When La$_{2}$Pd$_{3}$PtAl$_{2}$ (P3m1) is calculated with r2SCAN, the colour CIELAB (L*) is 71, the colour CIELAB (a*) is 10, the colour CIELAB (b*) is 4 and the colour CIELAB (C*) is 10.
We ran r2SCAN on Ti$_{2}$SiSb$_{3}$ (P$\bar{4}$m2) and found that its colour CIELAB (L*) is 80, its colour CIELAB (a*) is 1, its colour CIELAB (b*) is 3 and its colour CIELAB (C*) is 3.
When CaNi$_{3}$Ge$_{2}$ (P6$_{3}$/mmc) is calculated with r2SCAN, the colour CIELAB (L*) is 76, the colour CIELAB (a*) is 2, the colour CIELAB (b*) is 11 and the colour CIELAB (C*) is 11.
When PtCu3Zn (C2/m) is calculated with r2SCAN, the colour CIELAB (L*) is 82, the colour CIELAB (a*) is 2, the colour CIELAB (b*) is 5 and the colour CIELAB (C*) is 5.
We ran r2SCAN on TiMnPt$_{2}$Ga$_{2}$ (P$\bar{3}$m1) and found that its colour CIELAB (L*) is 76, its colour CIELAB (a*) is 2, its colour CIELAB (b*) is 5 and its colour CIELAB (C*) is 5.
When TiTaCAs (P$\bar{3}$m1) is calculated with r2SCAN, the colour CIELAB (L*) is 75, the colour CIELAB (a*) is 2, the colour CIELAB (b*) is 2 and the colour CIELAB (C*) is 3.
We ran r2SCAN on Fe$_{2}$TaIn (Fm$\bar{3}$m) and found that its colour CIELAB (L*) is 74, its colour CIELAB (a*) is 5, its colour CIELAB (b*) is -1 and its colour CIELAB (C*) is 6.
When YV6Sn2Ge4 (P6/mmm) is calculated with r2SCAN, the colour CIELAB (L*) is 73, the colour CIELAB (a*) is 1, the colour CIELAB (b*) is 1 and the colour CIELAB (C*) is 2.
We ran r2SCAN on Mg$_{4}$NbPt$_{5}$ (P4/mmm) and found that its colour CIELAB (L*) is 84, its colour CIELAB (a*) is 2, its colour CIELAB (b*) is 6 and its colour CIELAB (C*) is 7.
We ran r2SCAN on ScHf$_{2}$N$_{3}$ (P$\bar{3}$m1) and found that its colour CIELAB (L*) is 95, its colour CIELAB (a*) is -12, its colour CIELAB (b*) is 37 and its colour CIELAB (C*) is 39.
When CeRh$_{2}$As$_{2}$ (P4/nmm) is calculated with r2SCAN, the colour CIELAB (L*) is 74, the colour CIELAB (a*) is 2, the colour CIELAB (b*) is 5 and the colour CIELAB (C*) is 6.
We ran r2SCAN on Sr$_{2}$Rh$_{4}$AgSn$_{3}$ (P$\bar{4}$m2) and found that its colour CIELAB (L*) is 78, its colour CIELAB (a*) is 0.00, its colour CIELAB (b*) is 3 and its colour CIELAB (C*) is 3.
When YMo2Ge2C (P4/mmm) is calculated with r2SCAN, the colour CIELAB (L*) is 77, the colour CIELAB (a*) is 2, the colour CIELAB (b*) is 7 and the colour CIELAB (C*) is 7.
When SrHg$_{2}$ (P6/mmm) is calculated with r2SCAN, the colour CIELAB (L*) is 80, the colour CIELAB (a*) is 6, the colour CIELAB (b*) is 11 and the colour CIELAB (C*) is 12.
We ran r2SCAN on LaIrIn2 (Cmcm) and found that its colour CIELAB (L*) is 76, its colour CIELAB (a*) is 0.00, its colour CIELAB (b*) is 0.00 and its colour CIELAB (C*) is 1.
We ran r2SCAN on Sc2OsRh (Fm-3m) and found that its colour CIELAB (L*) is 70, its colour CIELAB (a*) is 14, its colour CIELAB (b*) is 2 and its colour CIELAB (C*) is 14.